With LDA, we obtain for ordered Ca$_2$Se$_{0.5}$S$_{2.5}$ in Cm a calculated bandgap energy of 1.52 eV.